Relaxed structures from a DFT study of the reaction S-H* + WF6 → S-WF5* + HF (first ligand exchange) on zinc-blende ZnS(110), with one H2S for each top Zn, a third of them split into SH and H

They can include metastable forms and reference structures, such as a clean host or a free molecule. Learned potentials proposed many of the starting structures, and made any amorphous part.

A slab (F6H12S36WZn30), relaxed in r2SCAN+rVV10 with the first 24 atoms held:
85
Lattice="11.3905 0 0 0 10.7391 0 0 0 27.5" pbc="T T F"
S 1.895 3.932 6.009
S 5.694 3.935 6.002
S 9.492 3.94 6
S 1.895 9.301 6.009
S 5.688 9.309 6
S 9.487 9.304 6.002
Zn 0.001 4.998 6.58
Zn 3.793 4.993 6.576
Zn 7.592 4.996 6.572
Zn 3.789 10.368 6.58
Zn 7.589 10.366 6.572
Zn 11.387 10.363 6.576
Zn 5.689 2.686 7.943
Zn 9.492 2.686 7.937
Zn 5.689 8.055 7.937
Zn 9.491 8.056 7.943
Zn 1.89 2.691 7.958
Zn 1.901 8.06 7.958
S 3.791 1.343 8.073
S 7.591 1.341 8.067
S 11.386 1.336 8.069
S -0.001 6.712 8.073
S 3.794 6.706 8.069
S 7.59 6.71 8.067
S 1.893 4.001 9.925
S 5.705 4.015 9.901
S 9.493 3.997 9.919
S 1.882 9.387 9.907
S 5.692 9.365 9.911
S 9.487 9.359 9.929
Zn 3.787 5.348 9.979
Zn 7.614 5.365 9.975
Zn 11.386 5.358 9.987
Zn 3.802 10.716 9.976
Zn 7.594 10.717 9.975
Zn 11.36 10.735 9.979
Zn 5.691 2.611 11.735
Zn 1.898 7.989 11.744
S 3.785 1.331 11.848
S 11.381 1.357 11.846
S 7.596 6.725 11.847
S 7.601 1.313 11.872
Zn 1.9 2.733 11.884
Zn 9.471 2.719 11.869
S 3.798 6.697 11.857
S 11.383 6.683 11.892
Zn 5.683 8.091 11.864
Zn 9.511 8.092 11.893
S 5.613 4.135 13.569
S 1.966 9.527 13.571
Zn 11.369 5.176 13.682
Zn 7.664 5.343 13.682
Zn 7.641 10.559 13.669
Zn 11.283 10.702 13.68
Zn 4.026 0.101 13.812
S 1.868 3.91 13.844
S 9.432 3.929 13.84
Zn 3.552 5.452 13.822
S 5.731 9.305 13.807
S 9.536 9.275 13.872
H 5.526 3.307 14.634
H 2.02 8.685 14.623
H 6.871 7.794 15.011
H 8 2.338 15.14
H 1.061 2.185 15.163
H 10.509 2.245 15.199
H 10.863 7.652 15.224
H 4.233 7.757 15.181
S 0.066 1.368 15.64
H 6.244 1.443 15.645
S 7.607 1.171 15.714
S 3.995 1.418 15.668
S 3.624 6.686 15.735
S 7.391 6.703 15.671
H 1.253 6.825 15.73
S 11.313 6.485 15.758
H 6.128 6.284 15.968
H 4.358 0.426 16.501
F 1.307 9.344 16.821
F 3.63 9.303 17.98
F 1.963 0.476 18.512
F 1.806 7.549 18.634
W 1.89 9.381 18.575
F 0.143 9.482 19.135
F 2.472 9.41 20.316

A slab (F6H12S36WZn30), relaxed in r2SCAN+rVV10 with the first 24 atoms held:
85
Lattice="11.3905 0 0 0 10.7391 0 0 0 27.5" pbc="T T F"
S 1.895 3.932 6.009
S 5.694 3.935 6.002
S 9.492 3.94 6
S 1.895 9.301 6.009
S 5.688 9.309 6
S 9.487 9.304 6.002
Zn 0.001 4.998 6.58
Zn 3.793 4.993 6.576
Zn 7.592 4.996 6.572
Zn 3.789 10.368 6.58
Zn 7.589 10.366 6.572
Zn 11.387 10.363 6.576
Zn 5.689 2.686 7.943
Zn 9.492 2.686 7.937
Zn 5.689 8.055 7.937
Zn 9.491 8.056 7.943
Zn 1.89 2.691 7.958
Zn 1.901 8.06 7.958
S 3.791 1.343 8.073
S 7.591 1.341 8.067
S 11.386 1.336 8.069
S -0.001 6.712 8.073
S 3.794 6.706 8.069
S 7.59 6.71 8.067
S 1.894 4 9.925
S 5.708 4.014 9.899
S 9.491 3.995 9.922
S 1.879 9.384 9.911
S 5.691 9.366 9.912
S 9.489 9.36 9.929
Zn 3.791 5.345 9.975
Zn 7.616 5.369 9.977
Zn 11.383 5.355 9.986
Zn 3.8 10.715 9.975
Zn 7.594 10.716 9.973
Zn 11.36 10.737 9.98
Zn 5.692 2.603 11.727
Zn 1.895 7.969 11.737
S 11.379 1.365 11.846
S 3.807 6.699 11.848
S 7.596 6.739 11.841
S 3.786 1.325 11.85
S 7.603 1.31 11.871
Zn 1.904 2.73 11.885
Zn 9.463 2.732 11.886
S 11.378 6.671 11.898
Zn 5.687 8.109 11.878
Zn 9.516 8.09 11.89
S 5.62 4.137 13.552
S 1.981 9.504 13.564
Zn 11.306 10.693 13.649
Zn 11.336 5.153 13.691
Zn 7.674 5.355 13.672
Zn 7.635 10.553 13.66
Zn 4.033 0.089 13.817
S 1.846 3.902 13.844
Zn 3.538 5.427 13.778
S 5.734 9.303 13.833
S 9.409 3.918 13.859
S 9.549 9.285 13.869
H 5.562 3.302 14.612
H 2.037 8.688 14.636
H 6.909 7.823 15.008
H 3.355 2.43 15.109
H 8.163 2.311 15.161
H 10.845 7.657 15.193
S 7.7 1.158 15.727
S 0.183 1.294 15.682
S 3.93 1.361 15.706
H 6.378 1.508 15.714
S 11.311 6.505 15.75
S 3.663 6.694 15.679
S 7.381 6.707 15.661
H 1.247 6.845 15.674
H 1.555 1.221 15.761
H 6.085 6.344 15.905
H 0.016 0.232 16.493
H 3.248 5.697 16.481
F 1.633 9.221 17.047
F 4.141 9.515 17.69
F 2.318 0.447 18.582
W 2.578 9.367 18.634
F 2.759 7.541 18.704
F 0.995 9.204 19.562
F 3.501 9.542 20.21

A slab (F6H12S36WZn30), relaxed in r2SCAN+rVV10 with the first 24 atoms held:
85
Lattice="11.3905 0 0 0 10.7391 0 0 0 27.5" pbc="T T F"
S 1.895 3.932 6.009
S 5.694 3.935 6.002
S 9.492 3.94 6
S 1.895 9.301 6.009
S 5.688 9.309 6
S 9.487 9.304 6.002
Zn 0.001 4.998 6.58
Zn 3.793 4.993 6.576
Zn 7.592 4.996 6.572
Zn 3.789 10.368 6.58
Zn 7.589 10.366 6.572
Zn 11.387 10.363 6.576
Zn 5.689 2.686 7.943
Zn 9.492 2.686 7.937
Zn 5.689 8.055 7.937
Zn 9.491 8.056 7.943
Zn 1.89 2.691 7.958
Zn 1.901 8.06 7.958
S 3.791 1.343 8.073
S 7.591 1.341 8.067
S 11.386 1.336 8.069
S -0.001 6.712 8.073
S 3.794 6.706 8.069
S 7.59 6.71 8.067
S 1.891 3.999 9.925
S 5.703 4.014 9.901
S 9.492 3.997 9.923
S 1.883 9.389 9.905
S 5.695 9.364 9.913
S 9.487 9.357 9.929
Zn 3.785 5.346 9.978
Zn 7.613 5.365 9.975
Zn 11.384 5.359 9.986
Zn 3.805 10.715 9.975
Zn 7.597 10.719 9.976
Zn 11.358 10.735 9.979
Zn 5.691 2.608 11.731
Zn 1.9 7.992 11.741
S 3.787 1.326 11.849
S 7.594 6.723 11.847
S 7.603 1.317 11.873
S 11.379 1.351 11.851
Zn 1.9 2.721 11.878
Zn 9.475 2.721 11.876
S 3.798 6.697 11.855
S 11.381 6.692 11.886
Zn 5.683 8.092 11.868
Zn 9.502 8.101 11.903
S 5.628 4.132 13.568
S 1.955 9.527 13.569
Zn 11.387 5.183 13.658
Zn 7.677 5.354 13.687
Zn 7.643 10.549 13.658
Zn 11.257 10.679 13.676
Zn 4.02 0.097 13.814
S 1.876 3.902 13.833
S 9.449 3.941 13.85
Zn 3.567 5.436 13.807
S 5.724 9.303 13.813
S 9.517 9.26 13.884
H 5.529 3.305 14.633
H 1.997 8.69 14.624
H 6.891 7.798 15.027
H 7.986 2.34 15.134
H 1.058 2.16 15.155
H 10.508 2.246 15.178
H 4.201 7.746 15.201
S 0.051 1.362 15.635
H 6.24 1.439 15.644
S 7.603 1.172 15.709
S 3.982 1.41 15.674
S 11.383 6.522 15.74
S 3.635 6.645 15.742
H 1.362 6.742 15.727
S 7.4 6.699 15.68
H 6.132 6.281 15.96
H 4.356 0.417 16.502
H 0.156 5.425 16.503
F 1.377 9.399 16.795
F 3.64 9.263 18.051
F 2.001 0.472 18.564
F 1.739 7.545 18.585
W 1.879 9.378 18.571
F 0.113 9.513 19.063
F 2.391 9.348 20.335

A slab (F6H12S36WZn30), relaxed in r2SCAN+rVV10 with the first 24 atoms held:
85
Lattice="11.3905 0 0 0 10.7391 0 0 0 27.5" pbc="T T F"
S 1.895 3.932 6.009
S 5.694 3.935 6.002
S 9.492 3.94 6
S 1.895 9.301 6.009
S 5.688 9.309 6
S 9.487 9.304 6.002
Zn 0.001 4.998 6.58
Zn 3.793 4.993 6.576
Zn 7.592 4.996 6.572
Zn 3.789 10.368 6.58
Zn 7.589 10.366 6.572
Zn 11.387 10.363 6.576
Zn 5.69 2.686 7.943
Zn 9.492 2.686 7.937
Zn 5.688 8.055 7.937
Zn 9.491 8.056 7.943
Zn 1.89 2.691 7.958
Zn 1.901 8.06 7.958
S 3.791 1.343 8.074
S 7.591 1.341 8.067
S 11.386 1.336 8.069
S -0.001 6.712 8.073
S 3.794 6.706 8.069
S 7.59 6.71 8.067
S 1.893 4.002 9.926
S 5.709 4.017 9.896
S 9.491 3.996 9.922
S 1.878 9.381 9.911
S 5.691 9.364 9.913
S 9.49 9.358 9.932
Zn 11.36 -0.001 9.983
Zn 3.789 5.346 9.977
Zn 7.617 5.37 9.978
Zn 11.382 5.356 9.988
Zn 3.798 10.711 9.971
Zn 7.594 10.715 9.973
Zn 5.691 2.612 11.726
Zn 1.893 7.957 11.729
S 3.78 1.338 11.833
S 11.383 1.368 11.847
S 7.597 6.735 11.848
S 7.602 1.317 11.865
Zn 9.467 2.734 11.886
Zn 1.899 2.752 11.899
S 3.803 6.689 11.859
S 11.376 6.663 11.906
Zn 5.682 8.094 11.871
Zn 9.52 8.088 11.895
S 5.606 4.138 13.549
S 1.973 9.497 13.556
Zn 11.357 5.134 13.7
Zn 7.668 5.332 13.669
Zn 7.651 10.57 13.655
Zn 11.306 10.711 13.659
Zn 4.016 0.092 13.772
Zn 3.524 5.425 13.815
S 5.738 9.327 13.809
S 1.855 3.88 13.878
S 9.413 3.911 13.864
S 9.552 9.293 13.871
H 5.553 3.317 14.616
H 2.042 8.663 14.617
H 6.975 7.819 15.018
H 4.254 7.747 15.132
H 8.164 2.324 15.175
H 10.849 7.641 15.183
S 3.872 1.391 15.65
S 7.686 1.168 15.726
S 0.229 1.288 15.686
H 1.617 1.344 15.681
H 6.368 1.522 15.678
S 3.639 6.693 15.713
S 7.382 6.685 15.668
H 1.241 6.837 15.71
S 11.305 6.495 15.758
H 6.075 6.347 15.887
H 0.206 0.212 16.498
H 4.191 0.388 16.49
F 6.131 3.972 16.908
F 3.697 4.08 17.845
F 5.294 2.148 18.569
W 5.366 3.987 18.594
F 5.492 5.819 18.616
F 7.048 3.88 19.334
F 4.623 4.006 20.272

A slab (F5H11S36WZn30), relaxed in r2SCAN+rVV10 with the first 24 atoms held:
83
Lattice="11.3905 0 0 0 10.7391 0 0 0 27.5" pbc="T T F"
S 1.895 3.932 6.009
S 5.694 3.935 6.002
S 9.492 3.94 6
S 1.895 9.301 6.009
S 5.688 9.309 6
S 9.487 9.304 6.002
Zn 0.001 4.998 6.58
Zn 3.793 4.993 6.576
Zn 7.592 4.996 6.572
Zn 3.789 10.368 6.58
Zn 7.589 10.366 6.572
Zn 11.387 10.363 6.576
Zn 5.689 2.686 7.943
Zn 9.492 2.686 7.937
Zn 5.689 8.055 7.937
Zn 9.491 8.056 7.943
Zn 1.89 2.691 7.958
Zn 1.901 8.06 7.958
S 3.791 1.343 8.073
S 7.591 1.341 8.067
S 11.386 1.336 8.069
S -0.001 6.712 8.073
S 3.794 6.706 8.069
S 7.59 6.71 8.067
S 1.892 4.001 9.925
S 5.705 4.014 9.901
S 9.492 3.996 9.92
S 1.881 9.383 9.915
S 5.693 9.367 9.907
S 9.487 9.361 9.926
Zn 3.787 5.349 9.981
Zn 7.615 5.365 9.976
Zn 11.384 5.357 9.989
Zn 3.8 10.711 9.964
Zn 7.595 10.722 9.98
Zn 11.36 10.735 9.98
Zn 5.703 2.615 11.739
Zn 1.894 7.97 11.745
S 3.782 1.344 11.827
S 11.375 1.361 11.845
S 7.601 6.723 11.847
Zn 5.69 8.08 11.849
S 7.606 1.314 11.881
Zn 1.887 2.743 11.89
Zn 9.467 2.741 11.887
S 3.8 6.693 11.862
S 11.38 6.672 11.899
Zn 9.515 8.086 11.882
S 5.628 4.151 13.557
S 1.937 9.514 13.588
Zn 11.357 5.183 13.72
Zn 7.686 5.354 13.697
Zn 7.649 10.56 13.677
Zn 3.995 10.729 13.681
Zn 11.25 10.722 13.676
S 1.86 3.911 13.847
Zn 3.553 5.455 13.842
S 5.743 9.302 13.791
S 9.433 3.919 13.866
S 9.535 9.262 13.862
H 5.584 3.342 14.634
H 2.039 8.702 14.664
H 0.872 2.307 15.121
H 6.886 7.793 15.062
H 8.224 2.259 15.223
H 4.237 7.744 15.238
H 10.883 7.659 15.243
S 3.971 1.415 15.546
S 11.364 1.395 15.633
S 7.398 6.691 15.698
S 7.744 1.105 15.77
H 6.445 1.495 15.763
S 11.327 6.494 15.782
S 3.625 6.658 15.755
H 1.27 6.832 15.767
H 6.133 6.277 15.999
H 0.912 0.679 16.283
F 2.475 9.864 16.747
F 5.14 9.742 16.912
W 3.836 0.22 17.461
F 2.502 1.28 18.201
F 5.106 1.234 18.338
F 3.704 9.857 18.978

A slab (F5H11S36WZn30), relaxed in r2SCAN+rVV10 with the first 24 atoms held:
83
Lattice="11.3905 0 0 0 10.7391 0 0 0 27.5" pbc="T T F"
S 1.895 3.932 6.009
S 5.694 3.935 6.002
S 9.492 3.94 6
S 1.895 9.301 6.009
S 5.688 9.309 6
S 9.487 9.304 6.002
Zn 0.001 4.998 6.58
Zn 3.793 4.993 6.576
Zn 7.592 4.996 6.572
Zn 3.789 10.368 6.58
Zn 7.589 10.366 6.572
Zn 11.387 10.363 6.576
Zn 5.689 2.686 7.943
Zn 9.492 2.686 7.937
Zn 5.689 8.055 7.937
Zn 9.491 8.056 7.943
Zn 1.89 2.691 7.958
Zn 1.901 8.06 7.958
S 3.791 1.343 8.073
S 7.591 1.341 8.067
S 11.386 1.336 8.069
S -0.001 6.712 8.073
S 3.794 6.706 8.069
S 7.59 6.71 8.067
S 1.893 4 9.925
S 5.705 4.015 9.9
S 9.492 3.995 9.921
S 1.881 9.382 9.918
S 5.693 9.365 9.909
S 9.487 9.361 9.924
Zn 3.787 5.35 9.983
Zn 7.615 5.365 9.976
Zn 11.384 5.356 9.987
Zn 3.801 10.711 9.965
Zn 7.594 10.721 9.979
Zn 11.36 10.734 9.979
Zn 5.704 2.613 11.735
S 3.784 1.343 11.827
S 11.374 1.359 11.845
S 7.6 6.724 11.846
Zn 1.896 7.972 11.751
S 7.606 1.312 11.88
Zn 1.887 2.736 11.887
Zn 9.465 2.74 11.889
S 3.801 6.693 11.865
S 11.381 6.675 11.893
Zn 5.692 8.088 11.861
Zn 9.513 8.085 11.879
S 5.631 4.148 13.556
S 1.945 9.518 13.595
Zn 11.348 5.178 13.702
Zn 7.686 5.365 13.703
Zn 7.637 10.551 13.672
Zn 4.006 10.727 13.684
Zn 11.252 10.719 13.675
S 1.851 3.909 13.844
Zn 3.554 5.435 13.828
S 5.739 9.29 13.81
S 9.428 3.92 13.866
S 9.535 9.263 13.856
H 5.588 3.332 14.628
H 2.067 8.722 14.68
H 0.868 2.3 15.125
H 6.955 7.827 15.055
H 8.211 2.253 15.229
H 10.848 7.666 15.208
S 3.969 1.44 15.533
S 11.361 1.388 15.636
S 3.674 6.736 15.686
S 7.382 6.696 15.696
H 1.259 6.873 15.694
S 7.738 1.095 15.77
H 6.437 1.48 15.764
S 11.326 6.515 15.755
H 6.07 6.37 15.922
H 0.912 0.67 16.281
H 3.263 5.763 16.52
F 2.5 9.898 16.764
F 5.192 9.834 16.957
W 3.846 0.277 17.467
F 2.495 1.334 18.19
F 5.079 1.337 18.346
F 3.717 9.925 18.994

A slab (F5H11S36WZn30), relaxed in r2SCAN+rVV10 with the first 24 atoms held:
83
Lattice="11.3905 0 0 0 10.7391 0 0 0 27.5" pbc="T T F"
S 1.895 3.932 6.009
S 5.694 3.935 6.002
S 9.492 3.94 6
S 1.895 9.301 6.009
S 5.688 9.309 6
S 9.487 9.304 6.002
Zn 0.001 4.998 6.58
Zn 3.793 4.993 6.576
Zn 7.592 4.996 6.572
Zn 3.789 10.368 6.58
Zn 7.589 10.366 6.572
Zn 11.387 10.363 6.576
Zn 5.689 2.686 7.943
Zn 9.492 2.686 7.937
Zn 5.689 8.055 7.937
Zn 9.491 8.056 7.943
Zn 1.89 2.691 7.958
Zn 1.901 8.06 7.958
S 3.791 1.343 8.073
S 7.591 1.341 8.067
S 11.386 1.336 8.069
S -0.001 6.712 8.073
S 3.794 6.706 8.069
S 7.59 6.71 8.067
S 1.89 3.993 9.931
S 5.711 4.01 9.905
S 9.491 3.991 9.923
S 1.879 9.387 9.911
S 5.69 9.37 9.906
S 9.489 9.363 9.927
Zn 11.36 0.003 9.99
Zn 3.788 5.329 9.952
Zn 7.619 5.366 9.975
Zn 11.382 5.352 9.986
Zn 3.798 10.722 9.981
Zn 7.594 10.721 9.979
Zn 5.695 2.599 11.734
Zn 1.88 7.97 11.738
S 3.806 6.706 11.808
S 7.601 6.73 11.844
S 3.783 1.334 11.855
S 7.6 1.307 11.883
S 11.372 1.364 11.862
Zn 1.889 2.727 11.901
Zn 9.459 2.73 11.89
S 11.374 6.666 11.897
Zn 5.701 8.109 11.865
Zn 9.519 8.098 11.888
S 1.978 9.508 13.542
S 5.639 4.143 13.586
Zn 3.55 5.298 13.604
Zn 11.337 5.16 13.7
Zn 7.713 5.369 13.691
Zn 7.635 10.547 13.683
Zn 11.318 10.714 13.693
Zn 4.031 0.073 13.818
S 5.736 9.291 13.811
S 1.834 3.891 13.878
S 9.418 3.904 13.869
S 9.556 9.291 13.861
H 5.489 3.312 14.645
H 1.995 8.753 14.656
H 6.722 7.762 15.066
H 8.134 2.274 15.208
H 10.706 7.626 15.194
S 3.722 6.764 15.483
S 3.899 1.468 15.613
S 7.557 6.813 15.634
H 1.664 1.347 15.67
H 6.339 1.476 15.696
S 7.66 1.119 15.752
S 0.283 1.185 15.754
S 11.199 6.488 15.765
H 1.09 6.913 15.771
H 6.545 6.193 16.275
H 0.409 0.073 16.505
H 4.194 0.512 16.515
F 2.25 8.994 16.841
F 4.861 9.13 16.976
W 3.61 7.811 17.435
F 2.294 6.701 18.137
F 4.974 6.819 18.211
F 3.478 8.728 19.074

A slab (F5H11S36WZn30), relaxed in r2SCAN+rVV10 with the first 24 atoms held:
83
Lattice="11.3905 0 0 0 10.7391 0 0 0 27.5" pbc="T T F"
S 1.895 3.932 6.009
S 5.694 3.935 6.002
S 9.492 3.94 6
S 1.895 9.301 6.009
S 5.688 9.309 6
S 9.487 9.304 6.002
Zn 0.001 4.998 6.58
Zn 3.793 4.993 6.576
Zn 7.592 4.996 6.572
Zn 3.789 10.368 6.58
Zn 7.589 10.366 6.572
Zn 11.387 10.363 6.576
Zn 5.69 2.686 7.943
Zn 9.492 2.686 7.937
Zn 5.688 8.055 7.937
Zn 9.491 8.056 7.943
Zn 1.89 2.691 7.958
Zn 1.901 8.06 7.958
S 3.791 1.343 8.074
S 7.591 1.341 8.067
S 11.386 1.336 8.069
S -0.001 6.712 8.073
S 3.794 6.706 8.069
S 7.59 6.71 8.067
S 1.892 4.001 9.925
S 5.705 4.014 9.901
S 9.492 3.995 9.921
S 1.881 9.382 9.916
S 5.694 9.367 9.907
S 9.488 9.36 9.926
Zn 3.786 5.349 9.981
Zn 7.615 5.365 9.976
Zn 11.383 5.357 9.989
Zn 3.8 10.711 9.964
Zn 7.596 10.722 9.979
Zn 11.36 10.735 9.979
Zn 5.704 2.615 11.739
Zn 1.893 7.969 11.745
S 3.783 1.344 11.826
S 11.376 1.362 11.844
S 7.601 6.723 11.847
S 7.607 1.315 11.881
Zn 1.888 2.743 11.891
Zn 9.468 2.742 11.889
S 3.799 6.692 11.863
S 11.38 6.672 11.899
Zn 5.689 8.08 11.851
Zn 9.514 8.085 11.882
S 5.63 4.15 13.557
S 1.936 9.515 13.587
Zn 11.358 5.182 13.719
Zn 7.689 5.352 13.696
Zn 7.647 10.558 13.674
Zn 3.994 10.729 13.68
Zn 11.246 10.721 13.673
S 1.861 3.911 13.849
Zn 3.552 5.454 13.842
S 5.741 9.301 13.792
S 9.435 3.918 13.868
S 9.533 9.26 13.862
H 5.588 3.341 14.633
H 2.036 8.706 14.664
H 0.87 2.296 15.135
H 6.896 7.792 15.066
H 8.206 2.259 15.232
H 4.233 7.745 15.238
H 10.897 7.661 15.247
S 3.966 1.417 15.544
S 11.354 1.388 15.635
S 7.399 6.686 15.7
S 7.737 1.099 15.773
H 6.434 1.479 15.768
S 11.336 6.493 15.784
S 3.63 6.656 15.757
H 1.281 6.825 15.768
H 6.129 6.279 15.994
H 0.894 0.661 16.286
F 2.47 9.864 16.74
F 5.137 9.753 16.918
W 3.825 0.225 17.46
F 2.482 1.281 18.193
F 5.084 1.244 18.345
F 3.686 9.861 18.975

A slab (F5H11S36WZn30), relaxed in r2SCAN+rVV10 with the first 24 atoms held:
83
Lattice="11.3905 0 0 0 10.7391 0 0 0 27.5" pbc="T T F"
S 1.895 3.932 6.009
S 5.694 3.935 6.002
S 9.492 3.94 6
S 1.895 9.301 6.009
S 5.688 9.309 6
S 9.487 9.304 6.002
Zn 0.001 4.998 6.58
Zn 3.793 4.993 6.576
Zn 7.592 4.996 6.572
Zn 3.789 10.368 6.58
Zn 7.589 10.366 6.572
Zn 11.387 10.363 6.576
Zn 5.689 2.686 7.943
Zn 9.492 2.686 7.937
Zn 5.689 8.055 7.937
Zn 9.491 8.056 7.943
Zn 1.89 2.691 7.958
Zn 1.901 8.06 7.958
S 3.791 1.343 8.073
S 7.591 1.341 8.067
S 11.386 1.336 8.069
S -0.001 6.712 8.073
S 3.794 6.706 8.069
S 7.59 6.71 8.067
S 1.892 3.999 9.922
S 5.708 4.008 9.91
S 9.49 3.99 9.922
S 1.883 9.389 9.907
S 5.693 9.366 9.914
S 9.486 9.366 9.924
Zn 3.791 5.337 9.963
Zn 7.616 5.364 9.974
Zn 11.38 5.352 9.984
Zn 3.805 10.722 9.983
Zn 7.591 10.724 9.98
Zn 11.361 10.737 9.983
Zn 5.692 2.604 11.746
Zn 1.883 7.978 11.734
S 3.805 6.712 11.822
S 7.603 6.73 11.84
S 3.787 1.326 11.864
S 7.597 1.305 11.888
S 11.378 1.355 11.855
Zn 1.895 2.72 11.875
Zn 9.465 2.716 11.878
S 11.37 6.681 11.885
Zn 5.7 8.108 11.879
Zn 9.512 8.109 11.89
S 5.643 4.152 13.588
S 1.955 9.509 13.555
Zn 11.346 5.179 13.675
Zn 3.577 5.358 13.678
Zn 7.725 5.353 13.671
Zn 7.627 10.548 13.695
Zn 11.294 10.729 13.71
Zn 4.027 0.059 13.82
S 1.852 3.918 13.824
S 5.734 9.279 13.839
S 9.442 3.896 13.855
S 9.546 9.29 13.867
H 2.005 8.696 14.629
H 5.525 3.362 14.676
H 0.482 2.458 15.114
H 6.718 7.669 15.125
H 8.117 2.3 15.205
H 10.767 7.622 15.232
S 3.622 6.808 15.532
S 7.619 6.759 15.633
S 0.227 1.272 15.729
S 3.884 1.364 15.678
H 6.322 1.505 15.697
S 7.643 1.148 15.752
S 11.24 6.464 15.774
H 1.15 6.849 15.771
H 1.59 1.074 15.852
H 6.681 6.04 16.283
H 4.265 0.387 16.523
F 5.079 4.516 16.752
F 2.385 4.48 16.97
W 3.749 5.647 17.466
F 5.118 6.689 18.178
F 2.537 6.721 18.356
F 3.883 4.552 18.99
